Ni2TiO4 (nickel titanium oxide) (Fd-3m, No. 227), (1 1 1) surface, terminated by a half-occupied layer of Ni over 4 O by r²SCAN+U => offset of the empty surface band minimum below the bulk CBM 1.34 eV, mean of the two principal surface stresses (tension positive) -1.6 N/m
HgCd2Se3 (mercury cadmium selenide) (Cc, No. 9), Cd_Hg, defect formation energy minimized over growth conditions by r²SCAN+rVV10 with HSE06 band edges => defect formation energy of the 0 charge state for EF at the valence band edge -0.06 eV
4H-ZnS (P63mc, No. 186), (21-30) surface, terminated by ZnS over Zn2S2, from the bulk band edges by DFT (r2SCAN) => E_vac − E_VBM 6.3 eV [experiment: ZnS (phase not stated): ionisation energy 7.5 eV]
Sc4AsS3 (I4/mmm) by DFT (r2SCAN) => formation energy -2.0 eV per atom
HoAu2 intermetallic (I4/mmm, No. 139), (1 1 0) surface, terminated by HoAu2 over HoAu2 by DFT (r2SCAN) => mean of the two principal surface stresses (tension positive) 1.7 N/m
ScBa2O3F (I4mm, No. 107), V_Sc by r²SCAN with HSE06 band edges => zero-phonon energy for electron capture at a centre of charge -2 3.12 eV, relaxation energy for electron capture in charge state -2 0.75 eV, average phonon energy ⟨ħω⟩ for electron trapping at a defect of charge -2 32 meV, Huang–Rhys factor (lower bound) for electron capture in the -2 charge state 23.6, classical energy barrier to non-radiative electron capture by the defect in charge state -2 1.88 eV, vertical emission energy for radiative electron capture by the -2 state 2.37 eV
β-Ga2O3, nearest-neighbor Al_Ga–Al_Ga pair by PBE0 => E_bind (Al_Ga (q = 0) + Al_Ga (q = 0) -> (Al_Ga–Al_Ga) (q = 0), energy cost of separating the pair) 0.00 eV
Mn(SeO3)2 (P21/c), (001) surface, ending in O over Mn, from the bulk band edges by r²SCAN+U => electron affinity χ 6.0 eV